Formula & Space group & Case & Functional & Remark & Result \\
\hline
cubic BaSrZnWO$_6$ & F$\bar{4}$3m & - & LDA & - & min. optical phonon freq. at Γ (imag. as negative) -78.98 cm⁻¹ \\
rhombohedral In$_2$Al$_5$As$_4$Sb$_3$ & R3m & - & N12 & - & min. optical phonon freq. at Γ (imag. as negative) 26.33 cm⁻¹ \\
C2ClNO & P-1 & at 1.5 GPa & HSE06+D3(BJ) & - & min. optical phonon freq. at Γ (imag. as negative) 72.14 cm⁻¹ \\
rhombohedral Cd$_2$Zn$_3$S$_2$Te$_3$ & R3m & (0001)-plane biaxial strain: +2.4%, cell clamped out of plane & PET-OMat-S+D3(BJ) (machine-learned potential) & - & min. optical phonon freq. at Γ (imag. as negative) 26.66 cm⁻¹ \\
Al2Ga2P2NSb & Pmm2 & - & r2SCAN & - & min. optical phonon freq. at Γ (imag. as negative) 72.21 cm⁻¹ \\
tetragonal ordered CdS$_{0.6}$Te$_{0.4}$ & I$\bar{4}$m2 & uniaxial strain ε = -1.5% along [001] & PET-OMAD-S+D3(BJ) (machine-learned potential) & - & min. optical phonon freq. at Γ (imag. as negative) 25.61 cm⁻¹ \\
trigonal KLiMgTe$_2$ & P3m1 & - & PET-OMAD-S+D3(BJ) (machine-learned potential) & - & min. optical phonon freq. at Γ (imag. as negative) 60.71 cm⁻¹ \\
CdCaBaTe3 & Cmcm, #63 & - & PBEsol & - & min. optical phonon freq. at Γ (imag. as negative) 23.93 cm⁻¹; mean electronic dielectric constant ε$_∞$ 7.739; zero-frequency electronic refractive index (directional average) 2.782 \\
tetragonal LaAg$_2$Al$_2$ & I4/mmm & uniaxial strain ε = +3% along [110] & vdW-DF3-opt2 & - & min. optical phonon freq. at Γ (imag. as negative) 45.29 cm⁻¹ \\
HfPtZnCu & I-4m2 & - & PET-MAD-S 1.6 (machine-learned potential) & - & min. optical phonon freq. at Γ (imag. as negative) 122.9 cm⁻¹ \\
tetragonal CaPtCuGe$_2$ & I$\bar{4}$m2 & - & SevenNet-0 (machine-learned potential) & - & min. optical phonon freq. at Γ (imag. as negative) -55.88 cm⁻¹ \\
Au3NbTe4 & P-43m & -1% biaxial strain in the (110) plane & r2SCAN & - & min. optical phonon freq. at Γ (imag. as negative) 35.31 cm⁻¹; mean electronic dielectric constant ε$_∞$ 9.880; zero-frequency electronic refractive index (directional average) 3.143 \\
hexagonal La$_2$GaAl$_2$Ge & P$\bar{6}$m2 & +1% biaxial strain parallel to (0001) & HSE06 & - & min. optical phonon freq. at Γ (imag. as negative) 42.42 cm⁻¹ \\
chalcopyrite CdGeAs$_2$ & - & P = 2 GPa & LDA & - & min. optical phonon freq. at Γ (imag. as negative) 38.57 cm⁻¹ \\
tetragonal CuSc$_2$AsS$_2$ & I$\bar{4}$m2 & - & PBEsol & - & min. optical phonon freq. at Γ (imag. as negative) 23.40 cm⁻¹ \\
monoclinic Cu$_2$VTeS$_3$ & Cm & - & r²SCAN+D3(BJ) & - & min. optical phonon freq. at Γ (imag. as negative) 77.49 cm⁻¹ \\
tetragonal ordered CdS$_{0.75}$Se$_{0.25}$ & I4/mmm & - & PET-MAD-S 1.6 (machine-learned potential) & - & min. optical phonon freq. at Γ (imag. as negative) 53.80 cm⁻¹ \\
rhombohedral Zr$_3$Te$_5$Se & R3 & same cell size and shape as Pt$_3$Te$_5$Se & rVV10 & - & min. optical phonon freq. at Γ (imag. as negative) 40.55 cm⁻¹ \\
Hf4AgCu & P4/mmm & - & SevenNet-0 (machine-learned potential) & - & min. optical phonon freq. at Γ (imag. as negative) 44.84 cm⁻¹ \\
orthorhombic CuSn$_2$ & Pnnm & same cell size and shape as AuSn$_2$ & MACE-MPA-0 (machine-learned potential) & doubtful: it relaxed to a cell whose proportions differ from the given one's by over 8% & min. optical phonon freq. at Γ (imag. as negative) 29.82 cm⁻¹ \\
hexagonal TaSnSe$_2$ & P$\bar{6}$m2 & uniaxial strain ε = -0.75% along [1$\bar{1}$00] & rev-vdW-DF2 & - & min. optical phonon freq. at Γ (imag. as negative) 27.26 cm⁻¹ \\
Ba4O3 & P-43m & - & PBEsol & - & min. optical phonon freq. at Γ (imag. as negative) 74.96 cm⁻¹ \\
Sr2Bi2O7 & Imma & - & MACE-MPA-0 (machine-learned potential) & - & min. optical phonon freq. at Γ (imag. as negative) 48.19 cm⁻¹ \\
orthorhombic ZrSnO$_4$ & Cmmm & P = 8 GPa & r2SCAN & - & min. optical phonon freq. at Γ (imag. as negative) 84.75 cm⁻¹ \\